First-principles data

- low-density amorphous structure of InGaZnO4 at 4.75 grams per cubic centimetre, O atom (bonded to 1 In and 2 Zn; 2.65 Å from the defect) at an O vacancy holding two H (charge +2; as one H on metal and a hydroxyl; the missing O was bonded to 2 In and 1 Zn; nearest metals In at 2.0 Å, Zn at 2.5 Å, Zn at 2.8 Å, Zn at 3.7 Å and Ga at 4.0 Å): r2SCAN (remark: not checked against measurements; a learned potential made the glass; includes a lasting rearrangement of the glass; without the cell's charged background, about 0.2 eV higher per unit of positive charge; with the core hole its sign may differ) initial-state O 1s binding-energy shift (relative to its element's mean in the defect-free film) 0.30 eV, initial-state O 1s binding-energy shift (relative to the same atom without the defect) 0.74 eV